Calculated properties

Crystal; Space group; Case; Theory; Remark; Result; measured
AlGaN₂(100) [wurtzite (11-20)] on t-HfO₂(100); -; -; r²SCAN+rVV10 with HSE06 band edges; -; "VBO (AlGaN₂ relative to HfO₂) 1.62 eV; CBO (AlGaN₂ relative to HfO₂) -0.295 eV"; -
Cu(111) on In₄Te₃(010); -; -; r²SCAN+rVV10; this method failed a lab check: work of separation; separation work 0.759 J/m²; -
body-centered cubic W(111)/FeS₂(100) Schottky contact; -; -; r²SCAN+rVV10 with HSE06 band edges; this method failed a lab check: a barrier's change between two metals on one substrate; "Schottky barrier height for electrons 0.402 eV; Schottky barrier height for holes 1.84 eV"; -
PdSe₂/MoTeS vdW heterojunction; -; -; HSE06 with r²SCAN's spin-orbit shift; -; "calculated band gap of MoTeS 1.49 eV; calculated band gap of PdSe₂ 2.25 eV"; -
Cr₂AlC(0001) on hexagonal CdS(112̄0), lattice match 3; -; -; r²SCAN+rVV10; this method failed a lab check: work of separation; separation work 2.44 J/m²; -
monoclinic BiVO₄(010) on Y₃TaO₇(010); -; -; r²SCAN+rVV10 with HSE06 band edges; -; "VBO (BiVO₄ relative to Y₃TaO₇) -0.702 eV; CBO (BiVO₄ relative to Y₃TaO₇) -2.63 eV"; -
VN(100)/ScN(100) Schottky contact; -; -; r²SCAN+rVV10 with HSE06 band edges; this method failed a lab check: a barrier's change between two metals on one substrate; "Schottky barrier height for electrons 0.0162 eV; Schottky barrier height for holes 0.907 eV"; -
Dy(101̄0)/GaAs(100) Schottky contact; -; -; r²SCAN+rVV10 with HSE06 band edges; "this method failed a lab check: a barrier's change between two metals on one substrate; 4f levels left out"; "Schottky barrier height for electrons 0.697 eV; Schottky barrier height for holes 0.608 eV"; Dy on GaAs: Schottky barrier for electrons = 0.85 eV (single crystal, (100) face, n-type, I-V)
Sc₂Si₂O₇/4H-SiC; -; -; r²SCAN with hybrid band edges; a learned potential made the glass; valence-edge offset (barrier for holes) 2.85 eV; -
P63/mmc K3P(0001) on R-3c Al2O3(0001); -; -; r²SCAN+rVV10 with HSE06 band edges; -; "VBO (K₃P relative to Al₂O₃) 3.87 eV; CBO (K₃P relative to Al₂O₃) -3.45 eV"; -
TiN(100)/NaInSe₂(011̄2) Schottky contact; -; -; r²SCAN+rVV10 with HSE06 band edges; this method failed a lab check: a barrier's change between two metals on one substrate; "Schottky barrier height for electrons 0.159 eV; Schottky barrier height for holes 1.62 eV"; -
Zr-terminated SrZrO₃(010)/In(101) interface; -; -; r²SCAN+rVV10 with HSE06 band edges; -; Schottky barrier height for electrons 1.52 eV; -
Cu₂ZnSiS₄(010) on InS(010); -; -; r²SCAN+rVV10; -; "separation work 0.338 J/m²; minimum distance across the interface d_min 2.25 Å; interface dipole Δ -0.725 eV"; -
1L-ZrSe₃ contacted by Ti₃C₂Cl₂; -; -; r²SCAN+rVV10 with HSE06 band edges; this method failed a lab check: a barrier's change between two contacts, against spectra; "Schottky barrier height for electrons 0.358 eV; Schottky barrier height for holes 0.866 eV"; -
GeSe(001) on MgSiAs₂(100); -; -; r²SCAN+rVV10; -; "separation work 0.797 J/m²; minimum distance across the interface d_min 2.36 Å; interface dipole Δ -0.710 eV"; -
ZrO2-terminated BaZrO₃(001)/In(101) interface; -; -; r²SCAN+rVV10 with HSE06 band edges; -; Schottky barrier height for electrons 1.31 eV; -
film of ScY on Al₂O₃; -; -; DFT-r2SCAN; "a learned potential made the glass; this method failed a lab check: effective work function on HfO₂"; effective work function 3.40 eV; -
BaSiN₂(010) on SiO₂(101) [P4₃2₁2]; -; -; r²SCAN+rVV10 with HSE06 band edges; -; "VBO (BaSiN₂ relative to SiO₂) 3.57 eV; CBO (BaSiN₂ relative to SiO₂) 0.115 eV"; -
1L-WSi₂N₄ contacted by Cu(111); -; -; r²SCAN+rVV10 with HSE06 band edges; this method failed a lab check: a barrier's change between two contacts, against spectra; "Schottky barrier height for electrons 1.26 eV; Schottky barrier height for holes 1.44 eV"; -
tetragonal GeO₂(110) on Ba₃P₄(010), lattice match 2; -; -; r²SCAN+rVV10 with HSE06 band edges; -; "VBO (GeO₂ relative to Ba₃P₄) -3.08 eV; CBO (GeO₂ relative to Ba₃P₄) -0.402 eV"; -
AlInAs₂(100) [zincblende (110)] on Rb₂O(111); -; -; r²SCAN+rVV10 with HSE06 band edges; -; "VBO (AlInAs₂ relative to Rb₂O) -0.473 eV; CBO (AlInAs₂ relative to Rb₂O) -1.82 eV"; -
Cu5Au; Cmmm; (131) surface; DFT-r2SCAN; -; work function φ 4.88 eV; -
film of Hf₃Ru on SiO₂; -; -; DFT-r2SCAN; a learned potential made the glass; "effective work function 3.81 eV; metal work function after separation from the dielectric 3.41 eV; unrelaxed work of separation 2.83 J/m²"; -
B27-TiB; -; -; DFT-r2SCAN; -; K_0 216 GPa; -